{"formula": "Sr/Ta-codoped Hf0.5Zr0.5O2 in the antipolar Pbca phase, 6.25 cation% Sr and 12.5 cation% Ta", "case": "unstressed, disorder represented by a single Hf13Zr13Ta4Sr2O64 quasirandom cell", "xc": "r2SCAN+rVV10", "ECN(Sr)": 6.8, "mean bond length around Sr [angstrom]": 2.391, "ECN(O)": 3.3, "mean bond length around O [angstrom]": 2.127}
{"formula": "antipolar orthorhombic (Pbca) Hf0.5Zr0.5O2 doped with 3.12 cat.% Sr, charge-compensated by oxygen vacancies on 1.56% of the O sites", "case": "epitaxially strained to the (001) plane of the polar phase at -2% biaxial strain, in its own lowest-energy orientation, single Zr16Hf15SrO63 SQS", "xc": "r2SCAN+rVV10", "ECN(Sr)": 6.3, "mean bond length around Sr [angstrom]": 2.458, "ECN(Hf)": 6.7, "mean bond length around Hf [angstrom]": 2.127, "ECN(Zr)": 6.7, "mean bond length around Zr [angstrom]": 2.145}
{"formula": "monoclinic (P21/c) ZrO2 with Sr on 3.12% of the cation sites, compensating vacancies on 1.56% of the O sites and uncompensated vacancies on 1.56% of the O sites", "case": "stress-free, one quasi-random Zr31SrO62 cell", "xc": "r2SCAN+rVV10", "ECN(Sr)": 5.2, "mean bond length around Sr [angstrom]": 2.451, "ECN(Zr)": 6.5, "mean bond length around Zr [angstrom]": 2.139, "ECN(O)": 3.4, "mean bond length around O [angstrom]": 2.141}
{"formula": "Sr-W co-doped m-HfO2 (P21/c), 3.12 cat% Sr and 3.12 cat% W", "case": "unstressed, disorder represented by a single Hf30SrWO64 quasirandom cell", "xc": "r2SCAN+rVV10", "ECN(Sr)": 6.8, "mean bond length around Sr [angstrom]": 2.363, "ECN(Hf)": 6.7, "mean bond length around Hf [angstrom]": 2.126, "ECN(W)": 6.3, "mean bond length around W [angstrom]": 1.975}
{"formula": "CaTiO3 in the perovskite structure with 6 Sr and 6 Hf substituting for Ca and Ti, respectively, per 8 f.u.", "case": "SQS, no configurational averaging, zero stress, space group: P1", "xc": "r2SCAN+rVV10", "remark": "not checked against measurements", "effective co-ordination number of strontium": 8.8, "maximum Sr displacement from the ideal position [angstrom]": 0.19, "mean bond distance around Hf [angstrom]": 2.071, "shortest Hf–ligand distance [angstrom]": 2.032, "effective co-ordination number of hafnium": 6, "maximum Hf displacement from the ideal position [angstrom]": 0.05}